Calculated properties

Within a mean-field microkinetic model on r2SCAN+rVV10//rev-vdW-DF2 (worse than guessing on published processes), the thermal ALD cycle MoCl4 / purge / SiH4 / purge for Mo on Mo(111) (doses: 10 Pa for 2 s then 100 Pa for 10 s, with 5 s purges) (remark: this model missed its lab check; some by-products' volatility is assumed; self-limited growth, with solid MoSi2 favoured) is found to have a net Mo GPC at 200 °C of 1.1 atoms/nm² and a net Mo GPC at 300 °C of 2.5 atoms/nm².
thermal ALD of Mo5Si3 on Si-terminated Mo5Si3(110) from MoBr4, then SiH2Cl2 (doses: 10 Pa for 2 s then 100 Pa for 10 s, with 5 s purges) was studied in a mean-field microkinetic model on r2SCAN+rVV10//rev-vdW-DF2 (worse than guessing on published processes) (remark: this model missed its lab check; growth from the precursor alone may be false; some by-products' volatility is assumed; no growth of Mo5Si3; that may be false, as this functional puts deposition too far uphill), where its net Mo GPC at 100 °C equals 0.00 atoms/nm², its net Si GPC at 100 °C equals 0.00 atoms/nm², its net Mo GPC at 200 °C equals 0.00 atoms/nm², its net Si GPC at 200 °C equals 0.00 atoms/nm², its net Mo GPC at 300 °C equals 0.00 atoms/nm² and its net Si GPC at 300 °C equals 0.00 atoms/nm².